Calculated properties

- W (110), bare, tetrakis(tert-butoxo)hafnium adsorbed on a full inhibitor layer of acetic acid (bound by AcOH → C2H3O2* + ½ H2; 7.4 per nm²), at a gas pressure of 10 Pa, in a 1.48 nm² simulation cell: transition-state theory on rev-vdW-DF2//r2SCAN+rVV10 (remark: not checked against measurements; with estimated vibrations) lg θeq for molecular adsorption at 250 °C, with no reactions considered -11.9
- adsorbate-free Si₀.₅Ge₀.₅(100) with p(2×2) dimer buckling, SiH2Cl2 adsorbed, at a gas pressure of 10 Pa, in a 1.22 nm² simulation cell: transition-state theory on r2SCAN+rVV10 (remark: not checked against measurements; a lower, reacted state exists; one random arrangement of the alloy) lg θeq for molecular adsorption at 250 °C, with no reactions considered -8.0
- bare Ru(0001), (2,4-dimethylpentadienyl)(ethylcyclopentadienyl)ruthenium adsorbed on a full inhibitor layer of butanal (bound by butanal → C4H7O* + ½ H2; 3.8 per nm²), 1.57 nm² cell, gas at 10 Pa: transition-state theory on rev-vdW-DF2//r2SCAN+rVV10 (remark: not checked against measurements; with estimated vibrations) lg θeq for molecular adsorption at 250 °C, with no reactions considered -10.0
- Mo (110), bare, Mo(CO)6 adsorbed on a full inhibitor layer of 2,2,6,6-tetramethyl-3,5-heptanedione (enol) (bound by Hthd → C11H19O2* + ½ H2; 1.3 per nm²), less one molecule per cell,, at a gas pressure of 10 Pa, in a 1.54 nm² simulation cell: transition-state theory on optB88-vdW//r2SCAN+rVV10 (remark: not checked against measurements; the adsorbed molecule has taken so much charge that it has all but reacted; with estimated vibrations) lg θeq for molecular adsorption at 250 °C, with no reactions considered 0.0